Computed values

Within PBEsol on HSE06 geometries, the As-Te pair (AsGa–TeAs) in GaAs (charge 0, spin 1/2, about C3v symmetry, nucleus: Ga with 4 As at 2.45 to 2.46 Å, 3.18 Å from the atom with the most spin, mean of 3 alike) (remark: rough, as it's sensitive to the k-mesh; the isotropic part lacks core polarization) is found to have an isotropic hf interaction constant a of ⁶⁹Ga of -5.79 MHz and a dipolar hyperfine coupling T(⁶⁹Ga) (A∥ = A$_{iso}$ + 2T) of -0.66 MHz.

gaseous SiF3OOH was studied in ωB97X-D3(BJ), where its molecular dipole moment equals 1.95 D.